ZrV2Te6 (space group C2/m), ultrathin sheet, layer number N = 1 by optB88-vdW → work function 5.05 eV
MgV4S8 (space group F-43m), (001) facet, 4.9-Å-thick slab by LDA → work function 5.40 eV
FePt2Ni, slab model of the (100) surface, ~9 Å thick by r2SCAN → work function 4.93 eV
Ag4ZnIn2 (space group C2/m), (001) facet, 14.6-Å-thick slab by r2SCAN → work function 3.98 eV
Ir8Co (space group I4/mmm), (100) facet, 4.0-Å-thick slab by HISS (remark: doubtful) → work function 4.39 eV
HfFeIrGa (space group F-43m), (110) facet, 8.7-Å-thick slab by PBEsol → work function 4.45 eV
α-Sr2CrO4 (space group I4/mmm), (001) facet, 18.8-Å-thick slab by LDA → work function 2.73 eV
Y3Sb2S (space group P-3m1), (10-10) facet, 14.4-Å-thick slab by PBEsol → work function 3.44 eV
SrCa2Zn2 (space group Cmmm), (100) facet, 6.6-Å-thick slab by rev-vdW-DF2 → work function 2.75 eV
BaPd2InAl (space group P4/nmm), (100) facet, 4.6-Å-thick slab by PBEsol → work function 2.32 eV
MgAgF4 (space group P21/c), (001) facet, 8.1-Å-thick slab by HSE06 → work function 7.28 eV
Ti4Ni2P3 (space group Amm2), (010) facet, 21.4-Å-thick slab by r2SCAN+rVV10 (remark: doubtful: the smearing may have much effect on the result) → work function 3.73 eV